Computed values

| Crystal | Symmetry | System | measured | Functional | Remark | Result |
|---|---|---|---|---|---|---|
| MnFePtCo5 | Pmmm | - | - | DFT-PBE | - | density 10.43 g/cm³; ⟨d_NN⟩ 2.491 Å; a-axis length 3.618 Å; unit-cell parameter b 5.122 Å; length of lattice vector c 5.159 Å; average nearest-neighbor distance at the 12-coordinate Co site 2.560 Å |
| TlAlH4 | P4/mmm | - | - | DFT-PBE | doubtful: the gap is so narrow that the bands may be crossed or inverted | calculated electronic band gap 0.02 eV |
| La2PtAlSi2 | Imm2 | - | - | PET-OMAD-S (machine-learned potential) | - | volume 22.0 Å3/atom |
| HfNi2Sb | P63/mmc | biaxially strained by -1.5% in the (11-20) plane | - | DFT-PBE | - | N(E) within ~0.2 eV of E_F 0.666 states/eV per atom; energy difference ΔE with respect to the unstrained lattice 5.058 meV atom⁻¹; average in-plane normal stress (+ tensile, − compressive) -3.451 GPa |
| rock-salt SnSe | Fm-3m | - | SnSe (Pnma): shear modulus 9.7 GPa (ultrasonic pulse echo), Poisson's ratio 0.37 (ultrasonic pulse echo), transverse speed of sound 1.25 km/s (ultrasonic pulse echo), Debye temperature 142 K (single crystal, 300 K, from elastic constants, from sound velocities along b, ultrasonic pulse-echo); SnSe (α, Pnma): Young's modulus 39 GPa, longitudinal speed of sound 2717 m/s | rev-vdW-DF2 | - | polycrystalline shear modulus in the Voigt-Reuss-Hill approximation 30.39 GPa; VRH Young's modulus 76.19 GPa; Voigt-Reuss-Hill Poisson ratio ν_VRH 0.254; speed of sound (longitudinal, polycrystalline) 3.915 km/s; transverse elastic wave velocity in the polycrystal 2.249 km/s; Θ_D (elastic) 246.9 K |
| GeSi3 | Cm | +2% uniaxial strain along [001], other dimensions held | - | RPBE | - | conduction-band effective mass 0.26 m_0 |
| AlB3N3Sb | P3m1 | - | - | DFT-PBE | - | N(E) within ~0.2 eV of E_F 0.110 states/eV per atom |
| Ti3CN2 | Immm | biaxially strained by -0.8% in the (001) plane | - | DFT-PBE | - | calculated electronic band gap 0.00 eV |